Calculated properties

* C12H8Br2N2O2Os [Pc, no. 7]: r2SCAN+rVV10 average Bader volume per N atom 11.9 Å^3, average Bader volume per H atom 6.2 Å^3, average Bader volume per Os atom 14.4 Å^3, average Bader volume per C atom 10.6 Å^3, average Bader volume per O atom 20.6 Å^3, average Bader volume per Br atom 38.9 Å^3
* C13H14Cl2N2Zn [P2_1/m, no. 11]: r2SCAN+rVV10 electron effective mass for density of states calculations 2.7 m_0, CB effective density of states at 300 K 1.1e+20 per cm³, E_CB2 − E_CB1 0.10 eV, valence-band hole effective mass 22 m_0, hole DOS mass mdh 17 m_0, effective density of states at the valence band edge at 300 K 1.7e+21 per cm³
* Ca2LaInN [P4/mmm]: r2SCAN+rVV10 electronic density of states at the Fermi level N(EF) 0.67 per eV per atom
* K3Na3MnI8 [R-3m, no. 166]: r2SCAN+U+rVV10 paramagnetic Curie–Weiss temperature -2.3 K
* Ca3Au4Zn2Sn2 [P-3m1, no. 164]: DFT-r2SCAN plasma energy 5.19 eV, square root of the mean-square Fermi velocity 7.20 ×10⁵ m/s, resistivity–mean free path product (ρλ) 14.1 ×10⁻¹⁶ Ω m², smallest principal plasma frequency 4.17 eV, Drude plasma energy (maximum over directions) 5.63 eV, ρλ along the most favorable axis 11.4 ×10⁻¹⁶ Ω m²
* Mg4Pt7Si6 [Im-3m, no. 229]: DFT-r2SCAN plasma energy 1.41 eV, square root of the mean-square Fermi velocity 2.96 ×10⁵ m/s, resistivity–mean free path product (ρλ) 77.3 ×10⁻¹⁶ Ω m²
* Ti4ZnBi [Cmmm, no. 65]: DFT-r2SCAN shear modulus 33.3 GPa, Young modulus 90.4 GPa, ν 0.36, D_calc 7.21 g/cm3, hydrostatic bulk modulus 104 GPa, universal anisotropy factor AU 25
* Ca3LaIn4 [P4/mmm, no. 123]: DFT-r2SCAN mean net atomic charge of Ca from Bader analysis 1.31 e, mean net atomic charge of La from Bader analysis 1.17 e, mean net atomic charge of In from Bader analysis -1.27 e
* CsNa2PSe4 [I-42m]: r2SCAN+rVV10 magnitude of the Na quadrupole coupling constant 2.73 MHz, max. NQR freq. (Na) 1.36 MHz, electric field gradient (EFG) Vzz at phosphorus nuclei 0.152 ×10²¹ V/m², electric field gradient asymmetry η at the phosphorus nucleus 0.00, electric field gradient (EFG) Vzz at selenium nuclei 48.4 ×10²¹ V/m², electric field gradient asymmetry η at the selenium nucleus 0.06
* CuMgF5 [C2/c, no. 15]: DFT-r2SCAN electron effective mass along [001] 2.5 m_0, effective electron mass along a* 43 m_0
* ZrMo2Al4 [I4/mmm, no. 139]: DFT-r2SCAN lightness (L*) 75, colour parameter a* 1, b* value 6, CIELAB chroma 6
* Ba14Cu2In4N7 [P2/m, no. 10]: r2SCAN+rVV10 minimum Cu–N interatomic distance 1.85 angstrom, minimum Ba–N interatomic distance 2.41 angstrom, nearest-neighbour spacing d(In–In) 2.95 angstrom, nearest-neighbour spacing d(Ba–Ba) 3.58 angstrom
* Fr2SnSeS2 [C2/m, no. 12]: r2SCAN+rVV10 formation energy from the elements -1.10 eV atom⁻¹
* Tl3Sc2UTe6 [C2/m]: r2SCAN+rVV10 magnitude of ms(U) with SOC 2.55 μB
* Tl4ThTe4 [C2/m]: r2SCAN+rVV10 number of electrons in occupied 5s states per Te atom 1.7, occupied Te 5s band center relative to the valence band maximum -10.39 eV, number of electrons in occupied 5p states per Te atom 4.4, occupied Te 5p band center relative to the valence band maximum -1.76 eV
* CsRbSe3 [Cmc2_1, no. 36]: r2SCAN+rVV10 elastic stiffness constant C11 29.2 GPa, elastic stiffness constant C12 15.1 GPa, elastic stiffness constant C13 10.0 GPa, elastic stiffness constant C22 30.2 GPa, elastic stiffness constant C23 11.0 GPa, elastic stiffness constant C33 23.3 GPa
* Sc2Ga2Al [Fdd2, no. 43]: DFT-r2SCAN number of electrons in occupied 3d states per Sc atom 1.8, occupied Sc 3d band center relative to the Fermi level -1.53 eV, number of electrons in occupied 4s states per Ga atom 1.1, occupied Ga 4s band center relative to the Fermi level -6.56 eV, number of electrons in occupied 4p states per Ga atom 2.5, occupied Ga 4p band center relative to the Fermi level -2.89 eV
* Sr2AgGa7 [P-4m2]: DFT-r2SCAN interband ε2 at 0.5 eV 52, interband ε2 at 0.75 eV 37, interband ε2 at 1 eV 20, interband ε2 at 1.25 eV 21, interband ε2 at 1.5 eV 18, interband ε2 at 2 eV 25
* Ta2Fe3Ge [P6_3/mmc, no. 194]: DFT-r2SCAN mean imaginary part of the interband dielectric function from 800 to 2500 nm 49
* RbBr·H2O [Pmma, no. 51]: r2SCAN+rVV10 mh* (∥ a) 2.7 m_0, hole effective mass along the b axis 4.5 m_0, mh* (∥ c) 9.4 m_0
* Ta14AuS2 [R-3, no. 148]: DFT-r2SCAN mean imaginary part of the interband dielectric function from 800 to 2500 nm 48
* Ta3Fe2Ru [P4/mmm, no. 123]: DFT-r2SCAN elastic stiffness constant C11 371 GPa, elastic stiffness constant C12 165 GPa, elastic stiffness constant C13 163 GPa, elastic stiffness constant C33 364 GPa, elastic stiffness constant C44 79.4 GPa, elastic stiffness constant C66 77.7 GPa
* Pd5SiBi [P4/mmm, no. 123]: DFT-r2SCAN optical reflectivity R at 450 nm 56 %, optical reflectivity R at 550 nm 58 %, optical reflectivity R at 633 nm 61 %, optical reflectivity R at 650 nm 61 %
* Sc3CoPt [P-1, no. 2]: DFT-r2SCAN net magnetization 0.00 Bohr magnetons per atom